Simulation summary

According to PBEsol, orthorhombic silver(I) nitrate [P21212, No. 18] has a calculated band gap of 1.9 eV.
According to EAM (force field), a tetragonal Ni5Co(101) slab [P4/mmm, No. 123] (slab thickness = 7.1 Å) has a surface energy of 2.1 J/m².
At the r2SCAN level, Mo substituting for Ta in Mg4AlTaO8 [F-43m] (1 in 4) shows a net spin moment of the cell of 1 μB.
At the BLYP level, the (110) surface of NbMo2 [I4/mmm] (11.2 Å film) (remark: doubtful) shows a density of states within about 0.2 eV of the Fermi level of 0.717 states/eV per atom.
At the HSEsol level, cubic Fe4MnSc [F-43m, No. 216] shows a density of states within about 0.4 eV of the Fermi level of 0.664 states/eV per atom, a spin polarisation near the Fermi level of -66.49 % and a largest spin moment on one atom of 4.047 μB.
According to r2SCAN, an Y atom occupying a Ca lattice site in pyrochlore calcium pyroniobate (site fraction 1/8) has a substitution energy of -1.2 eV.
At the LDA level, a (010) film of Au3In5Sn (about 14 Å thick ({110} on the underlying cubic axes), with Ag for the outermost In) shows a work function of 4.5 eV.
At the HSEsol level, tetragonal Ni3Rh [I4/mmm, No. 139] shows a calculated band gap of 0.0 eV.
According to r2SCAN, an orthorhombic TiRb2F5(010) slab [Immm, No. 71] (slab thickness = 6.3 Å) has an ionization energy of 2.3 eV.
According to r2SCAN+rVV10, a Mo atom occupying a Ge lattice site in trigonal Ge2As2Te5 [P-3m1, No. 164] (site fraction 1/8) (remark: doubtful: the moment doesn't fit the electron count, so bands are partly filled on this k-mesh) has a calculated gap between filled and empty levels of 0.000 eV.
At the r2SCAN+D3(BJ)-ATM level, a Re atom occupying a Pt lattice site in L12 AgPt3 [Pm-3m, No. 221] (site fraction 1/24) (remark: doubtful) shows a substitution energy of 0.7 eV.
According to r2SCAN+D3(BJ), monoclinic VZr2Te6 [C2/m, No. 12] has a formation energy of -0.8 eV per atom.